Computed values

Calculations on an isolated pair of neutral He and Ir atoms (lowest electronic state found, relative to the separate atoms) with scalar-relativistic LDA (remark: not checked against measurements; lacks spin-orbit coupling, which matters here) yield an interatomic potential at 1.2 Å of 4.080 eV, an interatomic potential at 1.3 Å of 1.890 eV, an interatomic potential at 1.4 Å of 0.758 eV, an interatomic potential at 1.5 Å of 0.246 eV, an interatomic potential at 1.6 Å of 0.086 eV and an interatomic potential at 1.8 Å of 0.203 eV. Calculations on isolated Nb atom on defective free-standing ML 1H-WSe$_{2}$ (one V_Se, upper Se sublayer) (relaxed adsorption geometry, approach from above, periodic sheet of 80 atoms) with HSE06+rVV10 on r²SCAN+rVV10 geometries yield an absolute HOMO level on the vacuum scale, atom side of -4.71 eV and a lowest unoccupied molecular orbital (LUMO) energy with respect to the vacuum on the atom's side of the sheet of -3.40 eV.